Compound & Space group & Theory & Remark & Formation energy referenced to the I-4m2 phases of BaRuIrAs$_2$ and BaNiIrAs$_2$ [meV atom⁻¹] \\
\hline
Ba$_3$Ni$_2$RuIr$_3$As$_6$ & F222 & SOGGA & doubtful: it includes the strain energy of another functional's geometry & -3.741 \\